1. GaN, Be-B pair (Be_Ga–B_Ga), charge 0, Cs symmetry, local vibrational mode: the 7th highest of 11, in a phonon gap: r2SCAN meta-GGA fraction of the mode's kinetic energy on one N atom 1.71 Å from the defect Be atom 0.16, fraction of the mode's kinetic energy on one N atom 1.70 Å from the defect Be atom 0.16, fraction of the mode's kinetic energy localized on the defect's Be atom 0.14, fraction of the mode's kinetic energy localized on the defect's B atom 0.09, fraction of the mode's kinetic energy on one N atom 1.65 Å from the defect B atom 0.07, fraction of the mode's kinetic energy on one N atom 1.66 Å from the defect B atom 0.06
2. InP, native P interstitial (P_i), charge +1, Cs symmetry, local vibrational mode: the 3rd highest of 7 found about its light atoms, mostly of atoms other than the defect's P: r2SCAN meta-GGA fraction of the mode's kinetic energy on one In atom 2.44 Å from the defect P atom 0.18, kinetic energy distribution (KED) fraction for one phosphorus atom in the vicinity of the defect 0.09, fraction of the mode's kinetic energy localized on the defect's P atom 0.08, proportion of the vibrational mode's kinetic energy localised on the phosphorus neighbour with the greater share among the 2 at 2.23 Å from the defect's phosphorus 0.04, mode KE fraction on a P neighbor at 2.23 Å from the defect P (lower value of 2 such neighbors) 0.04